Calculated properties

## CaMgPd (space group Pnma), r²SCAN meta-GGA geometry, axes labelled c, a, b from longest to shortest
PBEsol + Boltzmann transport with a constant relaxation time results
remark: the same calculation in r2SCAN missed its lab check on Hall coefficients for a constant mean free path
normal Hall coefficient at 295 K (low field along a, negative for n-type conduction): -2.28 ×10⁻¹⁰ m³/C
ordinary R_H at 295 K (H ∥ b, low-field limit, negative if electron-like): 0.366 ×10⁻¹⁰ m³/C
low-field ordinary R_H (295 K, H ∥ c): -0.998 ×10⁻¹⁰ m³/C
directionally averaged low-field Hall coefficient R_0 at T = 295 K: -0.971 ×10⁻¹⁰ m³/C

## anti-post-perovskite V3PN, crystal structure from r2SCAN, cell edges a, c, b in order of increasing length
PBEsol + Boltzmann transport with a constant mean free path results
remark: the same calculation in r2SCAN missed its lab check
normal Hall coefficient at 295 K (low field along a, negative for n-type conduction): -0.438 ×10⁻¹⁰ m³/C
ordinary R_H at 295 K (H ∥ b, low-field limit, negative if electron-like): -1.03 ×10⁻¹⁰ m³/C
low-field ordinary R_H (295 K, H ∥ c): -2.57 ×10⁻¹⁰ m³/C
directionally averaged low-field Hall coefficient R_0 at T = 295 K: -1.34 ×10⁻¹⁰ m³/C

## rock salt ScP, crystal structure from r2SCAN
HSE06 + Boltzmann transport with a constant mean free path results
remark: the same calculation in r2SCAN missed its lab check; the mean Hall coefficient's sign depends on the scattering that is assumed
ordinary R_H at 295 K (low-field limit, negative if electron-like): -7.52 ×10⁻¹⁰ m³/C

## AuSn2 (space group Pbca), r2SCAN structure, axes a < b < c
HSE06 + Boltzmann transport with a constant relaxation time results
remark: the same calculation in r2SCAN missed its lab check on Hall coefficients for a constant mean free path; the mean Hall coefficient's sign depends on the scattering that is assumed
normal Hall coefficient at 295 K (low field along a, negative for n-type conduction): 0.758 ×10⁻¹⁰ m³/C
ordinary R_H at 295 K (H ∥ b, low-field limit, negative if electron-like): -1.85 ×10⁻¹⁰ m³/C
low-field ordinary R_H (295 K, H ∥ c): -14.5 ×10⁻¹⁰ m³/C
directionally averaged low-field Hall coefficient R_0 at T = 295 K: -5.20 ×10⁻¹⁰ m³/C

## YNiGa4 (space group Cmcm), crystal structure from r2SCAN, cell edges a, c, b in order of increasing length
r2SCAN + Boltzmann transport with a constant mean free path results
remark: this method missed its lab check
normal Hall coefficient at 295 K (low field along a, negative for n-type conduction): -0.036 ×10⁻¹⁰ m³/C
ordinary R_H at 295 K (H ∥ b, low-field limit, negative if electron-like): 2.87 ×10⁻¹⁰ m³/C
low-field ordinary R_H (295 K, H ∥ c): 3.49 ×10⁻¹⁰ m³/C
directionally averaged low-field Hall coefficient R_0 at T = 295 K: 2.11 ×10⁻¹⁰ m³/C

## YMoC2 (space group Pnma), r²SCAN meta-GGA geometry, axes labelled c, a, b from longest to shortest
LAK + Boltzmann transport with a constant mean free path results
remark: the same calculation in r2SCAN missed its lab check; the mean Hall coefficient's sign depends on the scattering that is assumed
normal Hall coefficient at 295 K (low field along a, negative for n-type conduction): 1.50 ×10⁻¹⁰ m³/C
ordinary R_H at 295 K (H ∥ b, low-field limit, negative if electron-like): -6.18 ×10⁻¹⁰ m³/C
low-field ordinary R_H (295 K, H ∥ c): 4.15 ×10⁻¹⁰ m³/C
directionally averaged low-field Hall coefficient R_0 at T = 295 K: -0.179 ×10⁻¹⁰ m³/C

## Ta5Sb4 (space group I4/m), crystal structure from r2SCAN
LAK + Boltzmann transport with a constant relaxation time results
remark: the same calculation in r2SCAN missed its lab check on Hall coefficients for a constant mean free path; a component's sign depends on the scattering that is assumed
normal Hall coefficient at 295 K (low field along a, negative for n-type conduction): -0.794 ×10⁻¹⁰ m³/C
low-field ordinary R_H (295 K, H ∥ c): -16.3 ×10⁻¹⁰ m³/C
directionally averaged low-field Hall coefficient R_0 at T = 295 K: -5.96 ×10⁻¹⁰ m³/C

## Zr2Al4C5 (space group R-3m), r2SCAN structure
r2SCAN with spin–orbit coupling + Boltzmann transport with a constant relaxation time results
remark: the same calculation in r2SCAN missed its lab check on Hall coefficients for a constant mean free path; so anisotropic that a polycrystal's value can lie far from the mean
normal Hall coefficient at 295 K (low field along a, negative for n-type conduction): 8.71 ×10⁻¹⁰ m³/C
low-field ordinary R_H (295 K, H ∥ c): -8.90 ×10⁻¹⁰ m³/C
directionally averaged low-field Hall coefficient R_0 at T = 295 K: 2.84 ×10⁻¹⁰ m³/C

## A15 Mo3Pt (space group Pm-3n), r2SCAN structure
HSE06 + Boltzmann transport with a constant mean free path results
remark: the same calculation in r2SCAN missed its lab check; the lattice has imaginary phonons at 295 K in one or more functionals
ordinary R_H at 295 K (low-field limit, negative if electron-like): -0.169 ×10⁻¹⁰ m³/C

## LaAuCd (space group P-62m), crystal structure from r2SCAN
PBEsol + Boltzmann transport with a constant mean free path results
remark: the same calculation in r2SCAN missed its lab check; a component's sign depends on the scattering that is assumed
normal Hall coefficient at 295 K (low field along a, negative for n-type conduction): -0.136 ×10⁻¹⁰ m³/C
low-field ordinary R_H (295 K, H ∥ c): 2.19 ×10⁻¹⁰ m³/C
directionally averaged low-field Hall coefficient R_0 at T = 295 K: 0.640 ×10⁻¹⁰ m³/C

## LuNi4Sn (space group F-43m), crystal structure from r2SCAN
HSE06 + Boltzmann transport with a constant mean free path results
remark: the same calculation in r2SCAN missed its lab check
ordinary R_H at 295 K (low-field limit, negative if electron-like): 2.04 ×10⁻¹⁰ m³/C

## Pd5SnSi (space group P4/mmm), crystal structure from r2SCAN
LAK + Boltzmann transport with a constant mean free path results
remark: the same calculation in r2SCAN missed its lab check
normal Hall coefficient at 295 K (low field along a, negative for n-type conduction): 4.45 ×10⁻¹⁰ m³/C
low-field ordinary R_H (295 K, H ∥ c): 2.50 ×10⁻¹⁰ m³/C
directionally averaged low-field Hall coefficient R_0 at T = 295 K: 3.80 ×10⁻¹⁰ m³/C

## ScAuGe (space group P63mc)
r2SCAN + Boltzmann transport with electron-phonon scattering results
remark: this method missed its lab check on Hall coefficients for a constant mean free path; its Fermi surface is small, so slight doping could change this greatly
normal Hall coefficient at 295 K (low field along a, negative for n-type conduction): 388 ×10⁻¹⁰ m³/C
low-field ordinary R_H (295 K, H ∥ c): 424 ×10⁻¹⁰ m³/C
directionally averaged low-field Hall coefficient R_0 at T = 295 K: 400 ×10⁻¹⁰ m³/C
lattice-scattering-limited Hall mobility at 295 K based on averages over directions: 980 cm²/(V s)

## B33 ZrNi (space group Cmcm), axes a < c < b
RPBE + Boltzmann transport with electron-phonon scattering results
remark: the same calculation in r2SCAN missed its lab check on Hall coefficients for a constant mean free path; the lattice has imaginary phonons at 295 K in one or more functionals
normal Hall coefficient at 295 K (low field along a, negative for n-type conduction): -2.79 ×10⁻¹⁰ m³/C
ordinary R_H at 295 K (H ∥ b, low-field limit, negative if electron-like): -2.23 ×10⁻¹⁰ m³/C
low-field ordinary R_H (295 K, H ∥ c): -2.48 ×10⁻¹⁰ m³/C
directionally averaged low-field Hall coefficient R_0 at T = 295 K: -2.50 ×10⁻¹⁰ m³/C
lattice-scattering-limited Hall mobility at 295 K based on averages over directions: 8.4 cm²/(V s)

## PdSn4 (space group Ccce), r2SCAN cell and atomic positions, with b > a > c
PBEsol + Boltzmann transport with a constant relaxation time results
remark: the same calculation in r2SCAN missed its lab check on Hall coefficients for a constant mean free path; the mean Hall coefficient's sign depends on the scattering that is assumed
normal Hall coefficient at 295 K (low field along a, negative for n-type conduction): 1.11 ×10⁻¹⁰ m³/C
ordinary R_H at 295 K (H ∥ b, low-field limit, negative if electron-like): 0.958 ×10⁻¹⁰ m³/C
low-field ordinary R_H (295 K, H ∥ c): 1.29 ×10⁻¹⁰ m³/C
directionally averaged low-field Hall coefficient R_0 at T = 295 K: 1.12 ×10⁻¹⁰ m³/C

## La2Rh2In (space group P4/mbm), crystal structure from r2SCAN
PBEsol + Boltzmann transport with a constant relaxation time results
remark: the same calculation in r2SCAN missed its lab check on Hall coefficients for a constant mean free path
normal Hall coefficient at 295 K (low field along a, negative for n-type conduction): -7.26 ×10⁻¹⁰ m³/C
low-field ordinary R_H (295 K, H ∥ c): -17.2 ×10⁻¹⁰ m³/C
directionally averaged low-field Hall coefficient R_0 at T = 295 K: -10.6 ×10⁻¹⁰ m³/C

## FeSi-type PtAl, crystal structure from r2SCAN
LAK + Boltzmann transport with a constant mean free path results
remark: the same calculation in r2SCAN missed its lab check
ordinary R_H at 295 K (low-field limit, negative if electron-like): 15.3 ×10⁻¹⁰ m³/C

## Nb5Pd4P4 (space group I4/m), crystal structure from r2SCAN
LAK + Boltzmann transport with a constant mean free path results
remark: the same calculation in r2SCAN missed its lab check
normal Hall coefficient at 295 K (low field along a, negative for n-type conduction): 0.946 ×10⁻¹⁰ m³/C
low-field ordinary R_H (295 K, H ∥ c): 7.76 ×10⁻¹⁰ m³/C
directionally averaged low-field Hall coefficient R_0 at T = 295 K: 3.22 ×10⁻¹⁰ m³/C

## YNiAl3 (space group Pnma), r²SCAN meta-GGA geometry, axes labelled c, a, b from longest to shortest
r2SCAN + Boltzmann transport with a constant relaxation time results
remark: this method missed its lab check on Hall coefficients for a constant mean free path; a component's sign depends on the scattering that is assumed; so anisotropic that a polycrystal's value can lie far from the mean
normal Hall coefficient at 295 K (low field along a, negative for n-type conduction): 4.40 ×10⁻¹⁰ m³/C
ordinary R_H at 295 K (H ∥ b, low-field limit, negative if electron-like): 4.98 ×10⁻¹⁰ m³/C
low-field ordinary R_H (295 K, H ∥ c): 1.38 ×10⁻¹⁰ m³/C
directionally averaged low-field Hall coefficient R_0 at T = 295 K: 3.59 ×10⁻¹⁰ m³/C

## La3V2N6 (space group I4/mmm), crystal structure from r2SCAN
r2SCAN + Boltzmann transport with a constant mean free path results
remark: this method missed its lab check; so anisotropic that a polycrystal's value can lie far from the mean
normal Hall coefficient at 295 K (low field along a, negative for n-type conduction): -20.3 ×10⁻¹⁰ m³/C
low-field ordinary R_H (295 K, H ∥ c): -6.22 ×10⁻¹⁰ m³/C
directionally averaged low-field Hall coefficient R_0 at T = 295 K: -15.6 ×10⁻¹⁰ m³/C

## CsAgCl3 (space group I4/mmm), crystal structure from r2SCAN
PBEsol + Boltzmann transport with a constant mean free path results
remark: the same calculation in r2SCAN missed its lab check; without dispersion, so weakly bound layers or chains may lie too far apart; the mean Hall coefficient's sign depends on the scattering that is assumed; so anisotropic that a polycrystal's value can lie far from the mean
normal Hall coefficient at 295 K (low field along a, negative for n-type conduction): 21.2 ×10⁻¹⁰ m³/C
low-field ordinary R_H (295 K, H ∥ c): -52.8 ×10⁻¹⁰ m³/C
directionally averaged low-field Hall coefficient R_0 at T = 295 K: -3.45 ×10⁻¹⁰ m³/C

## PtBi2 (space group Pbca), r2SCAN structure, axes a < b < c
LAK + Boltzmann transport with a constant mean free path results
remark: the same calculation in r2SCAN missed its lab check; without dispersion, so weakly bound layers or chains may lie too far apart
normal Hall coefficient at 295 K (low field along a, negative for n-type conduction): -5.75 ×10⁻¹⁰ m³/C
ordinary R_H at 295 K (H ∥ b, low-field limit, negative if electron-like): -12.1 ×10⁻¹⁰ m³/C
low-field ordinary R_H (295 K, H ∥ c): -10.1 ×10⁻¹⁰ m³/C
directionally averaged low-field Hall coefficient R_0 at T = 295 K: -9.33 ×10⁻¹⁰ m³/C

## Ni5Sb2 (space group C2/m), crystal structure from r²SCAN, cell edges b, c, a in order of increasing length
PBEsol + Boltzmann transport with a constant mean free path results
remark: the same calculation in r2SCAN missed its lab check; the mean Hall coefficient's sign depends on the scattering that is assumed
directionally averaged low-field Hall coefficient R_0 at T = 295 K: -0.062 ×10⁻¹⁰ m³/C

## TaMo2B2 (space group P4/mbm), crystal structure from r2SCAN
LAK + Boltzmann transport with a constant relaxation time results
remark: the same calculation in r2SCAN missed its lab check on Hall coefficients for a constant mean free path
normal Hall coefficient at 295 K (low field along a, negative for n-type conduction): -2.90 ×10⁻¹⁰ m³/C
low-field ordinary R_H (295 K, H ∥ c): -4.02 ×10⁻¹⁰ m³/C
directionally averaged low-field Hall coefficient R_0 at T = 295 K: -3.28 ×10⁻¹⁰ m³/C